[DFT-r2SCAN] LaNa2KI6 in R3, +1.5% (0001) biaxial strain, out-of-plane dimension fixed: minimum optical phonon frequency ω_min at the Γ point (imaginary modes negative) = 31.55 cm⁻¹, average ε∞ = 3.165, isotropically averaged refractive index n(λ → ∞) = 1.779, birefringence Δn (ne − no) = -0.001
[r2SCAN+D3(BJ)] CsH2I in Pmmn: minimum optical phonon frequency ω_min at the Γ point (imaginary modes negative) = -188.6 cm⁻¹
[DFT-PBEsol] ScLiSe2 in R-3m: minimum optical phonon frequency ω_min at the Γ point (imaginary modes negative) = 130.8 cm⁻¹, average ε∞ = 8.554, mean κ_lat (T = 300 K) = 3.478 W/(m·K), lattice thermal conductivity κ⊥ (normal to c) at 300 K = 4.327 W/(m·K), c-axis component of the lattice thermal conductivity tensor at 300 K = 1.781 W/(m·K), average κL at 300 K (isotopically pure) = 3.547 W/(m·K)
[DFT-PBEsol] Pd2AgAu in P2/m: minimum optical phonon frequency ω_min at the Γ point (imaginary modes negative) = 81.61 cm⁻¹
[DFT-PBEsol] SnGe2STe2 in P3m1, at 2 GPa: minimum optical phonon frequency ω_min at the Γ point (imaginary modes negative) = 67.43 cm⁻¹, mean κ_lat (T = 300 K) = 1.886 W/(m·K), lattice thermal conductivity κ⊥ (normal to c) at 300 K = 1.938 W/(m·K), c-axis component of the lattice thermal conductivity tensor at 300 K = 1.783 W/(m·K), average κL at 300 K (isotopically pure) = 1.903 W/(m·K)
[r2SCAN+D3(BJ)-ATM] lanthanum orthoarsenate (LaAsO4) in I41/a: minimum optical phonon frequency ω_min at the Γ point (imaginary modes negative) = 112.5 cm⁻¹, average ε∞ = 3.733, isotropically averaged refractive index n(λ → ∞) = 1.932, birefringence Δn (ne − no) = -0.015
[SOGGA] Sr2SbBr in P4/mmm: minimum optical phonon frequency ω_min at the Γ point (imaginary modes negative) = 44.38 cm⁻¹
[PET-MAD-S 1.6 (machine-learned potential)] ordered Sn0.9Si0.1 in R3m, +1% equibiaxial strain in (0001): minimum optical phonon frequency ω_min at the Γ point (imaginary modes negative) = 27.56 cm⁻¹
[DFT-r2SCAN] SbSO in I4/mmm, +2% strain along [110], no Poisson relaxation: minimum optical phonon frequency ω_min at the Γ point (imaginary modes negative) = -133.1 cm⁻¹
[PET-OMat-S (machine-learned potential)] RhNiMo2 in Cmmm: minimum optical phonon frequency ω_min at the Γ point (imaginary modes negative) = 76.28 cm⁻¹
[DFT-PBEsol] WZrGe2Si2 in C2/m: minimum optical phonon frequency ω_min at the Γ point (imaginary modes negative) = 144.8 cm⁻¹, electron-phonon mass enhancement parameter λ = 0.323, electron mean free path at 300 K = 9.989 nm
[DFT-r2SCAN] SrCs2S2O8 in R-3m: minimum optical phonon frequency ω_min at the Γ point (imaginary modes negative) = -51.98 cm⁻¹, average ε∞ = 2.576, isotropically averaged refractive index n(λ → ∞) = 1.605, birefringence Δn (ne − no) = -0.011
[DFT-PBEsol] Cd2MgS3 in P63mc: minimum optical phonon frequency ω_min at the Γ point (imaginary modes negative) = 26.68 cm⁻¹, mean κ_lat (T = 300 K) = 9.801 W/(m·K), lattice thermal conductivity κ⊥ (normal to c) at 300 K = 11.21 W/(m·K), c-axis component of the lattice thermal conductivity tensor at 300 K = 6.974 W/(m·K), average κL at 300 K (isotopically pure) = 10.14 W/(m·K)
[DFT-PBEsol] Rh2Cu3 in R-3m, +1.5% biaxial strain in the (0001) plane, other dimensions held: minimum optical phonon frequency ω_min at the Γ point (imaginary modes negative) = 70.98 cm⁻¹
[B1WC] Al2RuTi in F-43m, pressure: 8 GPa: minimum optical phonon frequency ω_min at the Γ point (imaginary modes negative) = 220.8 cm⁻¹
[PET-OMat-S+D3(BJ) (machine-learned potential)] LaMgNS in P4/mmm: minimum optical phonon frequency ω_min at the Γ point (imaginary modes negative) = -295.7 cm⁻¹
[DFT-PBEsol] chromium(III) phosphide (CrP) in I41md, at the lattice parameters of VP: minimum optical phonon frequency ω_min at the Γ point (imaginary modes negative) = 188.4 cm⁻¹
[PET-OMat-S (machine-learned potential)] Cd2AuZr in P4/mmm: minimum optical phonon frequency ω_min at the Γ point (imaginary modes negative) = 58.76 cm⁻¹
[DFT-HSE06] V6N in P-31m: minimum optical phonon frequency ω_min at the Γ point (imaginary modes negative) = -225.3 cm⁻¹
[DFT-r2SCAN] InZn5V2 in C222: minimum optical phonon frequency ω_min at the Γ point (imaginary modes negative) = 57.45 cm⁻¹
[DFT-PBEsol] Rh3Nb2W in P4/mmm: minimum optical phonon frequency ω_min at the Γ point (imaginary modes negative) = 80.37 cm⁻¹
[PET-OMat-S (machine-learned potential)] HgCu2GeSTe2Se in Cm: minimum optical phonon frequency ω_min at the Γ point (imaginary modes negative) = 27.31 cm⁻¹
[DFT-r2SCAN] Ti2Ba3S7 in I4/mmm, pressure: 2 GPa: minimum optical phonon frequency ω_min at the Γ point (imaginary modes negative) = -87.42 cm⁻¹
[r2SCAN+D3(BJ)] ordered In0.25Al0.75Se in P63mc, pressure: 1.5 GPa: minimum optical phonon frequency ω_min at the Γ point (imaginary modes negative) = 15.90 cm⁻¹